First-principles data

Q: What does RPBE//rev-vdW-DF2 give for the reaction CHCHCHC* + O* → CCHCHC* + OH* on the Ru(0001) surface (remark: not checked against measurements)?
A: The energy of reaction with all species adsorbed separately is 0.44 eV.